Simulation summary

Within HSE06, Fe7Ta3O18 (space group P312) is found to have a calculated bandgap of 3.03 eV. Within r2SCAN, Nb6Co7 μ phase is found to have a calculated bandgap of 0.00 eV. Within r2SCAN, Cu3ZnO4 (space group Pm) is found to have a calculated bandgap of 0.70 eV. Ti4CoIr (space group P4/nbm) was studied in r2SCAN, where its calculated bandgap equals 0.00 eV. Within HSE06, NaRa4B3N6 (space group Im-3m) is found to have a calculated bandgap of 2.50 eV. Within HSE06, Mn11As4Te5 (space group Cmme) is found to have a calculated bandgap of 1.55 eV. Bi2SiS5 (space group P21/c) was studied in r²SCAN+rVV10, where its calculated bandgap equals 2.26 eV. Within HSE06, RbLiMnTe2 (space group I-4m2) is found to have a calculated bandgap of 2.76 eV.